Simulation summary

According to DFT-r2SCAN, the 197Au Mössbauer spectrum of Ba3AuIn3 (C2/m, no. 12) has a quadrupole splitting (QS) at the Au site of -2.80 mm/s, an Au-site Vzz of -25.5 ×10²¹ V/m² and a quadrupole asymmetry parameter for gold of 0.46.
At the r2SCAN+SOC level, Cr2N (I4_1/amd, no. 141) shows a μ_orb of Cr (spins ∥ c) of -0.011 Bohr magnetons and an orbital moment μL of Cr for spins parallel to the a axis of -0.015 Bohr magnetons.
According to r2SCAN+SOC, Hg2MnF8 (C2/m, no. 12) has a magnetocrystalline anisotropy constant of 0.0052 MJ/m³ and an E_MCA of 0.0048 meV per magnetic atom.
At the r2SCAN+SOC level, Ti3VIn2N2 (P3m1) shows a magnetocrystalline anisotropy constant of 0.10 MJ/m³ and an E_MCA of 0.072 meV per magnetic atom.